SrSnO₃ perovskite, (111) film at 0% biaxial strain, space group Pnma, pseudocubic axes a ≤ b ≤ c | r2SCAN+rVV10 (remark: this method missed its lab check; r2SCAN+rVV10 missed a lab check of how strain shifts anatase's soft mode) | ratio of the soft-mode dielectric strength to the ionic permittivity along b: 0.23 | Δε_soft/ε_ion along c: 0.23